Simulation summary

- gas-phase reaction Al(CH2CHCH2)(N(CH3)2)2 → Al(CH2CHCH2)(N(CH3)2) + N(CH3)2: a collision-limit estimate on PBE0-D3(BJ) with Lindemann falloff (remark: not checked against measurements) log10 of the upper-bound rate coefficient in s⁻¹ (300 °C, 100 Pa N2 buffer gas) -12.9
- TiN(111), with a full layer of O in the places of the next N, and H on one O in three, reaction O-H* + HfI4 → O-HfI3* + HI, 0.93 nm² cell: r2SCAN+rVV10 (remark: this method missed its lab check on barriers) barrier height measured from the adsorbed state 0.69 eV, ETS relative to the separated reactants -0.74 eV
- Si0.5Ge0.5(100)-(2×1), with one H on each dimer atom, etch step (*Ge)(*GeH)(*Si)SiH + HF(g) → (*GeH)(*Si)SiHF + *GeH (HF breaking the Si-Ge back bond), at the Si that starts bonded to H at 1.49, Si at 2.36, Ge at 2.40 and Ge at 2.45 Å, whose 2.40 Å bond breaks, 1.22 nm² cell: rev-vdW-DF2//r2SCAN+rVV10 (remark: r2SCAN+rVV10 missed its lab check on barriers; one random arrangement of the alloy) barrier height ΔE‡ above the adsorbed pre-reaction complex 1.43 eV, TS energy relative to isolated reactants 1.22 eV, reverse barrier height 1.48 eV
- bare Mo(110), MoO2Cl2 adsorbed on a full inhibitor layer of trimethylamine (bound by NMe3 → C3H8N* + ½ H2; 3.3 per nm²), less one molecule per cell,, 1.54 nm² cell: transition-state theory on optB88-vdW//r2SCAN+rVV10 (remark: not checked against measurements; a better pose may have been missed; its electronic state is in doubt; with estimated vibrations) Arrhenius desorption activation energy of the intact molecule at 400 °C 4.05 eV, log10 of the molecular desorption rate constant in s⁻¹ at 250 °C -20.9, log10 of the molecular desorption rate constant in s⁻¹ at 400 °C -12.2, log10 of the molecular desorption rate constant in s⁻¹ at 550 °C -6.7